Calculated properties

Compound  Space group  Theory  Remark  Result
NiSb2F12  P-1  r²SCAN+U+rVV10 shifted to the HSE06 gap  -  onset of direct absorption at 1 per μm 6.30 eV; calculated onset above band gap 0.46 eV; onset of direct absorption at 10 per μm 6.79 eV; direct absorption at 589 nm 0.00 per μm; efficiency of an ideal solar cell 0.5 μm thick by direct absorption 0.0 %
TlMnCrO6  C2  r²SCAN+U  -  other spins edge below the valence band top 0.73 eV; other spins edge above the conduction band bottom 1.09 eV
Ge₂O₃F₂  P1̄  r2SCAN meta-GGA  -  mean Bader basin volume (Ge) 6.0 Å³; mean Bader basin volume (O) 11.4 Å³; mean Bader basin volume (F) 11.1 Å³
Ba₈Bi₄Zr₃O₂₄  I4/mmm  r²SCAN + SOC  -  valence spin splitting 0.00 meV; valence spin splitting coefficient α 0.00 eV Å; conduction spin splitting 0.00 meV; conduction spin splitting coefficient α 0.00 eV Å
Ca₆RuGa₂  P6̄2m  r2SCAN meta-GGA  metallic, and in good metals electrons carry most of the heat  bulk over shear modulus 1.88; longitudinal sound speed 4.37 km/s; transverse sound speed 2.44 km/s; mean sound speed 2.71 km/s; Debye temperature 266 K; minimum lattice thermal conductivity 0.56 W/(m K)
NiCu2Au  Pmmm  r2SCAN meta-GGA  -  energy of formation 0.03 eV/atom
Hf3Rh4Si4  Immm  r2SCAN meta-GGA  -  elastic constant (C44) 93.6 GPa; elastic constant (C55) 100 GPa; elastic constant (C66) 122 GPa
C₂₀H₁₃BrClN₃O  P1̄  r²SCAN+rVV10  -  quadrupole coupling size (Br) 548 MHz; highest NQR line (Br) 274 MHz; field gradient Vzz (Cl) 34.6 ×10²¹ V/m²; field gradient's asymmetry (Cl) 0.18; quadrupole coupling size (Cl) 68.3 MHz; highest NQR line (Cl) 34.3 MHz
Co₅CuGa₄  P4/mmm  r2SCAN meta-GGA  -  shear modulus 79.3 GPa; Young's modulus 206 GPa; Poisson ratio 0.30; density 9.02 g/cm³; hydrostatic bulk modulus 173 GPa; universal anisotropy index 1.4
La₈Co₃Ir₂  C2/m  r2SCAN meta-GGA  -  plasma frequency 2.41 eV; rms Fermi velocity 3.19 ×10⁵ m/s; resistivity times mean free path 29.0 ×10⁻¹⁶ Ω m²; lowest plasma frequency 2.32 eV; highest plasma frequency 2.46 eV; resistivity times mean free path along best axis 28.3 ×10⁻¹⁶ Ω m²
MgTiPdPt  F4̄3m  r2SCAN meta-GGA  -  interband ε2 (3 eV) 10; interband ε2 (5 eV) 7.9
Ba₂GdTaO₆  Fm3̄m  r2SCAN meta-GGA  -  nearest neighbours (Ta–O) 1.99 Å; nearest neighbours (Gd–O) 2.27 Å; nearest neighbours (Ba–O) 3.02 Å
Cs2KIF8  I-4m2  r2SCAN meta-GGA  -  r2SCAN gap without the coupling 4.67 eV
CeB₂C₂  P4/mbm  r2SCAN meta-GGA  -  states at the Fermi level per eV per atom of its element (Ce 5d) 0.36; states at the Fermi level per eV per atom of its element (Ce 4f) 1.13; states at the Fermi level per eV per atom of its element (B 2p) 0.089; states at the Fermi level per eV per atom of its element (C 2p) 0.052
Ag2CuPdCl6  P1  HSE06 hybrid DFT  -  calculated least direct gap 1.82 eV
BaPdIn4  Pmma  r2SCAN meta-GGA  -  absorption of a small sphere in water (400 to 700 nm) 14 μm²/μm³; absorption of a small sphere in water (700 to 1350 nm) 4.0 μm²/μm³